Calculated properties

Task: estimate the HISS result for the point defect Os_Ti in rutile TiO2 (net spin 1 μB at charge +3 and 2 μB at charge +2) (remark: depends on the cell's size; such values missed their lab check).
Answer: relaxation energy (charge +3, from the geometry of charge +2) 0.88 eV, Huang Rhys factor (charge +3, from the geometry of charge +2) 17, effective phonon energy (charge +3, along the +3/+2 configuration coordinate) 45 meV, relaxation energy (charge +2, from the geometry of charge +3) 0.85 eV, Huang Rhys factor (charge +2, from the geometry of charge +3) 16 and effective phonon energy (charge +2, along the +3/+2 configuration coordinate) 45 meV

Task: estimate the HSE06-D3(BJ)//r2SCAN+rVV10 result for the etch step (*Ge)3GeH + I(g) → (*Ge)3Ge• + HI(g) (I• taking H) on (111) surface of germanium with every outermost atom terminated by a single hydrogen atom (1.25 nm² cell) (remark: its k-points omit Γ, so the gap may be too wide).
Answer: theoretical gap of the thin slab with its surface states (before the step) 1.82 eV, highest occupied level of the slab (before the step, relative to vacuum) -4.87 eV, lowest unoccupied level of the slab (before the step, relative to vacuum) -3.05 eV, theoretical gap of the thin slab with its surface states (after the step, with any gaseous product gone) 0.89 eV, highest occupied level of the slab (after the step, with any gaseous product gone, relative to vacuum) -4.88 eV and lowest unoccupied level of the slab (after the step, with any gaseous product gone, relative to vacuum) -3.99 eV

Q: What does LAK on r2SCAN geometries give for a Ga atom (neighbours O at 1.89, 1.91 and 1.91 Å; nearest metal Zn at 2.97 Å; 2.06 Å from the defect) with the most spin in its sphere at an O vacancy holding one H (charge 0; as H on metal; the missing O was bonded to 3 Ga; nearest metals Ga at 2.0 Å, Ga at 2.0 Å, Ga at 2.1 Å, Ga at 3.2 Å and Ga at 3.4 Å) in amorphous Ga-Zn oxide (Ga:Zn = 5:1) (remark: not checked against measurements; a learned potential made the glass; it may ionize in a larger cell; the isotropic part lacks core polarization; this form is never the stable one in HSE06)?
A: The isotropic ⁶⁹Ga hyperfine coupling is 4427 MHz, the principal ⁶⁹Ga hyperfine value (smallest in size) is 4358 MHz, the principal ⁶⁹Ga hyperfine value (middle in size) is 4359 MHz and the principal ⁶⁹Ga hyperfine value (largest in size) is 4563 MHz.

Q: What does harmonic transition-state theory on r2SCAN+rVV10//rev-vdW-DF2 give for the reaction of adsorbed MoO2I2 with adsorbed Al to give adsorbed MoO2I and adsorbed AlI on Mo(110) pre-covered with 14.3 Al atoms per nm² (1.12 nm² cell) (remark: the same calculation in rev-vdW-DF2 missed its lab check on clean surfaces' barriers; it may split as it lands; only an estimate, as no saddle converged; may be too fast, as any rise to the separated fragments isn't counted)?
A: The log10 of the forward rate constant in s⁻¹ (200 °C, per site at unit coverages) is 3.7, the log10 of the forward rate constant in s⁻¹ (300 °C, per site at unit coverages) is 5.3 and the log10 of the forward rate constant in s⁻¹ (400 °C, per site at unit coverages) is 6.3.

Task: estimate the DFT (r2SCAN) result for ZnSe (F-43m) with N on 6.25% of the Se sites (1.4×10²¹ cm⁻³) (periodic array of neutral dopants, at the undoped r2SCAN lattice, no spin-orbit coupling) (remark: not checked against measurements).
Answer: Fermi level below the valence band edge (undoped host with as many holes in jellium) 0.223 eV

Task: estimate the RPBE on r2SCAN geometries result for Ga substituting for Ru in amorphous Ru50Zr50 (mean over sites) (remark: not checked against measurements; a learned potential made the glass).
Answer: substitution energy (against bulk Ga and bulk Ru) -0.49 eV

Q: What does hybrid DFT (HSE06) give for V_O near the Al2O3/Si(001) interface (5.3 Å into the amorphous Al2O3 from interface 2, the lower (001) face of Si against Al2O3, at a site bonded to 3 Al) (remark: one site in one model; one charge is only metastable; includes a wider rearrangement of the stack; not converged with the cell's size; a lower structure may be missing; this method missed its lab check)?
A: The transition level above valence band of Si (+2/+1) is 1.31 eV, the transition level below conduction band of Si (+2/+1) is -0.18 eV, the transition level above valence band of amorphous Al2O3 (+2/+1) is 4.31 eV and the transition level below conduction band of amorphous Al2O3 (+2/+1) is 1.12 eV.

Task: estimate the r2SCAN ΔSCF result for a Zn atom (neighbours O at 1.88, 1.91, 2.03 and 2.13 Å; nearest metal Ga at 3.01 Å) in a-InGaZnO (In:Ga:Zn = 3:1:1) (defect-free, quenched sample 8) (remark: not checked against measurements; a learned potential made the glass).
Answer: core-level Zn 2p binding-energy shift (relative to its element's mean in the defect-free film) 0.21 eV

Q: What does HSE06 (partly with r2SCAN force constants) + T-matrix and Boltzmann transport give for the point defect Ta_Al in sapphire (Al2O3) (neutral, 2 unpaired electrons, averaged over directions) (remark: the same calculation in r2SCAN missed its lab check; leaves out scattering by the defect's spin or reorientation; may not be converged in the phonon mesh; the force constants are rough)?
A: The lattice thermal conductivity at 300 K (1e17 defects/cm³) is 37.3 W/(m K), the lattice thermal conductivity at 300 K (1e18 defects/cm³) is 36.9 W/(m K), the lattice thermal conductivity at 300 K (1e19 defects/cm³) is 34.0 W/(m K), the lattice thermal conductivity at 300 K (1e20 defects/cm³) is 23.8 W/(m K) and the lattice thermal conductivity at 300 K (1e21 defects/cm³) is 9.90 W/(m K).

Task: estimate the r2SCAN with semicore states result for an O atom (bonded to 3 In and 1 Zn at 2.00 to 2.34 Å) in a-InGaZnO (In:Ga:Zn = 5:1:6) (defect-free, quenched sample 7) (remark: such values missed their lab check; a learned potential made the glass).
Answer: quadrupole coupling C_Q of ¹⁷O 3.11 MHz

Q: What does DD-PBE0 on HSE06 geometries give for Cu on Zn's site next to Li on Zn's site in wurtzite ZnO in P63mc (charge 0, spin 1, about Cs symmetry, nucleus: Zn with 4 O at 1.95 to 2.04 Å, 3.23 Å from the atom with the most spin, mean of 2 alike)?
A: The quadrupole coupling eQVzz/h of ⁶⁷Zn is 12.1 MHz and the net spin on the atom (in its Voronoi cell) is 0.005 electrons.

Q: What does LAK on r2SCAN geometries give for an O atom (bonded to 3 In; 3.85 Å from the defect) at interstitial H (charge +1; as a hydroxyl; nearest metals Zn at 2.5 Å, In at 2.6 Å, In at 2.7 Å, In at 2.9 Å and In at 3.1 Å) in amorphous indium zinc oxide with an atomic In:Zn ratio of 5:1 (remark: such values missed their lab check; a learned potential made the glass)?
A: The quadrupole coupling C_Q of ¹⁷O is 2.00 MHz.

Q: What does RPBE//r2SCAN+rVV10 give for the etch step NF3(g) → F (on 1 Ga) + NF2 (on 1 Sb) (NF3 breaking its N-F bond) on bare (110)-oriented GaSb substrate (1.58 nm² cell) (remark: not checked against measurements)?
A: The activation barrier (from the adsorbed state) is 0.20 eV, the transition-state energy (relative to the separated reactants) is 0.34 eV, the reverse barrier is 1.93 eV and the overall barrier (largest rise from any state to a later one) is 0.34 eV.

Q: What does r2SCAN+rVV10 give for the reaction Si-H + HCl → Si-Cl + H2 of one molecule with one Si-H bond in silicon-rich amorphous SiN:H containing 13 at.% hydrogen (modeled as Si52N56H16) (at one 1.48 Å bond picked as typical, with the attacked Si bonded to 1 H, 2 N and 1 Si, and the leaving H to 1 Si, in the product) (remark: the glass is a bond-switching model)?
A: The Bader charge of the attacked Si is 2.05 e and the Bader charge of the molecule's Cl is -0.76 e.

Task: estimate the hybrid DFT (HSE06) result for H_i in a-In-Sn-Zn-O (In:Sn:Zn = 1:1:1) (150-atom sample no. 3) (remark: a learned potential made the glass; not checked against measurements; the RPA puts such levels lower in energy).
Answer: transition level below conduction band (+1/-1, between each charge's most stable site, counting only the hydride at -1) -1.13 eV and transition level below conduction band (+1/-1, between each charge's most stable site) -0.41 eV

Task: estimate the DD-RSH-CAM result for the point defect B_O in magnesium zinc oxide (MgZnO2) in Pmc21 (an ordered alloy, on the 2a site with 2 Mg + 2 Zn neighbours at a mean 1.98 Å).
Answer: distance from the B atom to its nearest neighbour, O (charge +5) 1.38 Å, displacement of the B atom from the lattice site (charge +5) 2.12 Å, distance from the B atom to its nearest neighbour, O (charge +3) 1.37 Å, displacement of the B atom from the lattice site (charge +3) 2.63 Å, distance from the B atom to its nearest neighbour, O (charge +1) 1.35 Å and displacement of the B atom from the lattice site (charge +1) 2.43 Å

Task: estimate the r2SCAN+rVV10 result for t-Hf0.5Zr0.5O2:Ba (P42/nmc) with 6.25% Ba on the cation sublattice and 3.12% charge-compensating V_O on the O sublattice (clamped to the polar phase's (001) plane at -2% biaxial strain, in its own lowest orientation, one quasi-random Hf15Zr15Ba2O62 cell) (remark: this method missed its lab check; the tetragonal cell is distorted, and is tetragonal only on average).
Answer: energy relative to the polar Pca21 film 3.9 meV per formula unit

Q: What does DFT (r2SCAN) give for the point defect F_i in titanium aluminum nitride (Ti2AlN) in P63/mmc (under 1 bar each of HF and H2, if no compound forms) (remark: not checked against measurements)?
A: The log10 of the solubility in F atoms per host atom (100 °C) is -6.1, the log10 of the solubility in F atoms per host atom (400 °C) is -5.6 and the log10 of the solubility in F atoms per host atom (800 °C) is -5.2.

Q: What does HSE06 ΔSCF give for a Si atom (bonded to 4 O at 1.60 to 1.65 Å; 4.8 Å from the defect's centre; 3.0 Å into the amorphous SiO2 from the interface) at interstitial H (charge +1; 4.8 Å into the amorphous SiO2 from the interface) in a stack of film of SiO2 on (001) Si0.75Ge0.25 fully strained to Si (remark: atoms' shifts narrowly missed their lab check; one small model of the interface; the alloy is an ordered stand-in; the frozen core made Si's shifts 12% too large in test molecules)?
A: The core-level Si 2p binding-energy shift (relative to the same atom without the defect) is 0.70 eV.

Task: estimate the r2SCAN ΔSCF on r2SCAN+rVV10 geometries result for a surface Ti atom (bonded to 5 N, and to N of the adsorbate; level with the adsorbate-free surface's top heavy atom; one of 3 alike) beside the adsorbed product of the step Ta(NtBu)(NEt2)3 → Ta(NtBu)(NEt2)2* + NEt2* on bare (100) face of TiN (coverage 0.86 per nm²) (remark: its lab check passed, but had no case like this; the product may have lower forms).
Answer: core-level Ti 2p3/2 binding-energy shift (relative to the substrate's own line) 0.17 eV, initial-state part of the Ti 2p3/2 shift (relative to the substrate's own line) 0.26 eV and final-state (screening) part of the Ti 2p3/2 shift (relative to the substrate's own line) -0.09 eV

Task: estimate the DFT (PBEsol) result for the band of the O-H stretch of weakly hydrogen-bonded OH bonded to Si (the higher in wavenumber of 2 such; one mode per cell) at the reacting site after the step O-H* + RuCpEt(CO)2 → O-Ru(C5H5)(CO)2* + C2H6 on (101)-oriented alpha-cristobalite SiO2 with 4.9 Q3 Si-OH surface sites per nm² (1.6 nm² cell) (remark: such values missed their lab check in r2SCAN+rVV10; the product may have lower forms).
Answer: harmonic wavenumber 3686 cm-1

Task: estimate the rev-vdW-DF2 result for the reaction SiH3N(CH3)2* → N(CH3)2* + SiH3* on Si-terminated IrSi(011) (axes b < a < c) precovered with 7.6 Cl per nm² (1.57 nm² cell) (remark: this method missed its lab check on clean surfaces' barriers; it may split as it lands; the layer rearranges into a higher form than its reference, and a lower one may exist).
Answer: activation barrier from the adsorbed reactant 1.92 eV

Q: What does r2SCAN+rVV10//rev-vdW-DF2 give for the reaction Sc(N(CH3)2)3* → Sc(N(CH3)2)2* + N(CH3)2* on Al/Sc-terminated Al3Sc(111) precovered with 10.3 Sc per nm² (2.03 nm² cell) (remark: the same calculation in rev-vdW-DF2 missed its lab check on clean surfaces' barriers; may include the slab's own magnetism)?
A: The activation barrier from the adsorbed reactant is 0.74 eV, the energy of the transition state relative to the gas-phase reactant is -4.25 eV and the energy of the transition state less that on the clean surface, both relative to the gas is -2.05 eV.

Q: What does DFT (r2SCAN) give for the V_Al–B complex in titanium aluminum nitride (TiAlN2) in I41/amd (B next to 3 N, one Ti atom moved from its own site to a site of Al)?
A: The Bader charge of B is 2.17 e and the Bader volume of B is 2.2 Å³.

Task: estimate the PBE0-D3(BJ)//ωB97X-D3(BJ) result for the gas-phase dissociative electron attachment e⁻ + AsCl2(hmds) → AsCl2 + hmds⁻ (hmds: bis(trimethylsilyl)amido) (remark: not checked against measurements).
Answer: thermochemical threshold energy at 0 K 0.69 eV

Task: estimate the DFT (r2SCAN) result for potassium diffusion via vacancies in C2 Si1 Ti3 in P63/mmc (on Si's site, paired with a vacancy of Si) (remark: not checked against measurements; activation energies built on it missed their lab check).
Answer: migration barrier (within the (001) plane) 0.84 eV and top of the highest hop in which the guest moves (above the lowest guest-vacancy pair) 0.54 eV

Task: estimate the TASK on r2SCAN+rVV10 geometries result for heavily Cl-doped γ-InSe (R3m), [Cl] = 5.3×10²⁰ cm⁻³ (3.12% of Se sites) (bulk layered crystal, periodic array of neutral dopants, site beside 3 In (in its layer's upper half, along z), at the undoped r2SCAN+rVV10 lattice, no spin-orbit coupling) (remark: the same calculation in HSE06 missed its lab check; the sampled k-points may miss some valleys).
Answer: rise of the absorption edge (undoped host with as many electrons in jellium) 0.813 eV, optical effective mass (undoped host with as many electrons in jellium) 0.392 m_e and unscreened plasma energy (undoped host with as many electrons in jellium) 1.37 eV

Q: What does r2SCAN on r2SCAN+rVV10 geometries give for tantalum-doped 2H-MoS2 (P63/mmc) at a doping level of 5.8×10²⁰ atoms/cm³ (3.12% Mo-site substitution) (bulk layered crystal, periodic array of neutral dopants, at the undoped r2SCAN+rVV10 lattice, no spin-orbit coupling) (remark: not checked against measurements)?
A: The Fermi level below the valence band edge is 0.294 eV and the Fermi level below the conduction band edge is 1.291 eV.

Task: estimate the r2SCAN-D4//ωB97X-D3(BJ) result for the gas-phase dissociative ionization e⁻ + Me2S → SMe⁺ (rearranged) + CH3 + 2 e⁻ (parent molecule: dimethyl sulfide) (remark: not checked against measurements).
Answer: thermochemical threshold energy at 0 K 10.83 eV

Q: What does hybrid DFT (HSE06) give for interstitial O near the monoclinic HfO2(001)/amorphous SiO2 interface (0.1 Å into the monoclinic HfO2 from interface 1, bonded to 1 O at charge +2, bonded to 2 Si at charge -2) (remark: one site in one model; the defect moves or rebonds away from this site; its depth differs with its charge; this method missed its lab check)?
A: The isotropic O-17 hyperfine coupling of the atom with the most spin (charge state +2) is -40.4 MHz.

Task: estimate the result of a mean-field microkinetic model on rev-vdW-DF2 (worse than guessing on published processes) for thermal ALD of MoSi2 on Si-terminated hexagonal MoSi2(10-11) from Mo(PF3)6, then Si3H8 (doses: 10 Pa for 2 s then 100 Pa for 10 s, with 5 s purges) (remark: this model missed its lab check; no growth of MoSi2; that may be false, as this functional puts deposition too far uphill).
Answer: net Mo growth per cycle (100 °C) 0.00 atoms/nm², net Si growth per cycle (100 °C) 0.00 atoms/nm², net Mo growth per cycle (200 °C) 0.00 atoms/nm², net Si growth per cycle (200 °C) 0.00 atoms/nm², net Mo growth per cycle (300 °C) 0.00 atoms/nm² and net Si growth per cycle (300 °C) 0.00 atoms/nm²

Q: What does DFT (r2SCAN) give for a N_As-V_As pair in ZB GaAs (charge +1, C1 symmetry, local vibrational mode: the 3rd highest of 3) (remark: the cell may be too small)?
A: The isotope shift of the harmonic wavenumber (¹⁵N in place of ¹⁴N at the defect's N) is -12.9 cm-1.